DFT results

vdW-DF3-opt2 gives MgZn5Se2Te4 (space group P3m1) (+1.5% uniaxial strain along [1-100]) a computed minimum vertical band gap of 0.555 eV.

hybrid DFT (HSE06) predicts that Au3 S3 Te1 V1 (space group #160) has a computed minimum vertical band gap of 1.614 eV and an orientationally averaged effective hole mass (harmonic average) of 0.455 m_0.

r2SCAN+SOC gives Mg5TeSe4 (space group Immm) (-1% biaxial strain in the (100) plane) a computed minimum vertical band gap of 1.520 eV.

SCC-DFTB+LJ (tight binding) gives C$_{22}$H$_{32}$O$_4$ (space group #2) a computed minimum vertical band gap of 3.571 eV.

DFT (r2SCAN) gives Rb5CuO2Te (space group P4/mmm) (on the lattice of Cs5CuO2Te) a computed minimum vertical band gap of 0.903 eV.

hybrid DFT (HSE06) gives magnesium cyanamide (space group #166) ((11-20)-plane biaxial strain: -1%) a computed minimum vertical band gap of 5.832 eV, an orientationally averaged effective hole mass (harmonic average) of 1.127 m_0, an E$_{strain}$ of 2.040 meV/atom and a direction-averaged in-plane stress σ$_{ip}$ (positive for tension) of -3.025 GPa.

SCAN+rVV10 gives At1 I7 Sn4 (space group #8) (fixed Pb$_4$AtI$_7$ cell) a computed minimum vertical band gap of 1.899 eV.

rVV10 predicts that Br4 C4 S3 (space group #2) has a computed minimum vertical band gap of 1.104 eV.

r2SCAN+D3(BJ) gives germanium diselenide (space group #14) a computed minimum vertical band gap of 1.843 eV.

DFT (r2SCAN) predicts that Cs3 F1 S1 (space group #221) (fixed Rb$_3$SF cell) has a computed minimum vertical band gap of 2.979 eV.

sX-LDA predicts that AlNF (space group C2/m) has a computed minimum vertical band gap of 0.452 eV and an orientationally averaged effective hole mass (harmonic average) of 0.176 m_0.

non-SCC DFTB+LJ (tight binding) predicts that C$_{16}$H$_{30}$Si$_2$ (space group #2) (at 2 GPa) has a computed minimum vertical band gap of 4.130 eV.

DD-RSH-CAM predicts that Cs3 F6 Rh1 (space group #225) has a computed minimum vertical band gap of 9.037 eV.

GW (G0W0@PBE) predicts that Cu2GaAlO4 (space group P-3m1) has a computed minimum vertical band gap of 3.535 eV.

hybrid DFT (HSE06) predicts that Al3N2As (space group Cmc21) (+1.5% biaxial strain in the (001) plane) has a computed minimum vertical band gap of 2.889 eV, an orientationally averaged effective hole mass (harmonic average) of 0.925 m_0, an E$_{strain}$ of 5.913 meV/atom and a direction-averaged in-plane stress σ$_{ip}$ (positive for tension) of 4.671 GPa.

DFT (r2SCAN) gives As2 Ge1 O7 (space group #176) (fixed SiAs$_2$O$_7$ cell) a computed minimum vertical band gap of 3.901 eV.

hybrid DFT (HSE06) predicts that CuIn5S4Se4 (space group P-42m) has a computed minimum vertical band gap of 1.409 eV.

HSE06+D3(BJ) gives PbH3BCl5NSi (space group P21/m) a computed minimum vertical band gap of 5.904 eV and an orientationally averaged effective hole mass (harmonic average) of 3.072 m_0.

Measurements on unstrained SnO2 (rutile, P42/mnm) find a band gap of 3.54 eV (298 K, direct). hybrid DFT (HSE06) predicts that tin dioxide (space group #227) ([110] axis strained uniaxially by -2.4%) has a computed minimum vertical band gap of 3.701 eV, an E$_{strain}$ of 4.661 meV/atom and an axial stress under uniaxial loading (tensile positive) of -4.003 GPa.

DFT (PBEsol) gives Ca2AsH (space group P4/nmm) (on the lattice of Ca2SbH) a computed minimum vertical band gap of 1.508 eV.

hybrid DFT (HSE06) gives Al2 As1 Ga3 P4 (space group #160) ((0001)-plane biaxial strain: +1%) a computed minimum vertical band gap of 2.288 eV.

revPBE0 predicts that Ge1 La1 O6 Ta1 (space group #102) has a computed minimum vertical band gap of 5.162 eV.

evGW0@r2SCAN gives C6H14N4O4S2 (space group P-1) a computed minimum vertical band gap of 6.223 eV.

r2SCAN+D3(BJ) predicts that Nb3VSe10 (space group Pm) (+2% biaxial strain in the (001) plane, other dimensions held) (remark: doubtful: the gap is so narrow that the bands may be crossed or inverted) has a computed minimum vertical band gap of 0.112 eV.

revTPSS predicts that ZrO3 (space group Cmcm) (at 4.5 GPa) has a computed minimum vertical band gap of 3.417 eV.

DFT-LDA predicts that ZrTi2SeS5 (space group Cm) (remark: doubtful: the gap is so narrow that the bands may be crossed or inverted) has a computed minimum vertical band gap of 0.514 eV.

hybrid DFT (HSE06) gives MgZn3Se4 (space group C2/m) (on the lattice of MgCd3Se4) a computed minimum vertical band gap of 1.807 eV.

mBEEF gives S1 Se5 Sn2 Ti1 (space group #156) a computed minimum vertical band gap of 0.683 eV.

HSE06+D3 gives Pt2 S7 Se3 Zr3 (space group #156) a computed minimum vertical band gap of 1.238 eV.

r2SCAN0+SOC predicts that La2 Mo4 O15 (space group #14) ((001)-plane biaxial strain: -0.5%) has a computed minimum vertical band gap of 5.710 eV.

DFT (PBEsol) gives Al2 Ga3 P2 Sb3 (space group #119) (+1.5% [110]/[001] shear strain) a computed minimum vertical band gap of 0.184 eV.

DFT-LDA gives Al1 Hg1 N1 O1 (space group #51) a computed minimum vertical band gap of 1.834 eV.